DFT results

the study of doping limits (r2SCAN+rVV10, against HSE06's band edges) gives HgMo7Si14N28 (No. 174) an E_pin(p-type) − E_VBM of -1.28 eV, an E_CBM − E_pin for n-type doping of -0.89 eV and a max(n-type doping limit below CBM, p-type doping limit above VBM) of -0.89 eV.
the study of doping limits (r2SCAN, against HSE06's band edges) gives Cd2TaN3 (Cmc21) an E_pin(p-type) − E_VBM of 1.32 eV, an E_CBM − E_pin for n-type doping of -0.77 eV and a min(n-type doping limit below CBM, p-type doping limit above VBM) of -0.77 eV.